Calculated properties

Q: What does PBE+U give for monoclinic GdIr4As6 in C2/c?
A: The average volume per atom is 19 A^3/atom.

Task: estimate the LDA result for orthorhombic HfPbO4 in Cmmm.
Answer: average volume per atom 13 A^3/atom